First-principles data

Calculations on NiAl (CsCl structure) Σ3 (112)[1-10] STGB containing Co substituted for Ni (solute concentration per unit boundary area: 1.24 nm⁻²) with DFT-r2SCAN (remark: the solute's site lies off the boundary plane; the functionals differ on the solute's moment) yield a moment on the Co solute atom of 1.11 μB.
With RPBE, we obtain for Σ11 (113)[1-10] symmetric tilt grain boundary of CaF2-structured CoSi<sub>2</sub> with substitutional Cu on Co sites (solute concentration per unit boundary area: 1.07 nm⁻²) (remark: not checked against measurements; the solute's site lies off the boundary plane) a segregation energy at the most favorable site relative to the corresponding bulk CoSi<sub>2</sub> site, negative if segregating of -0.08 eV.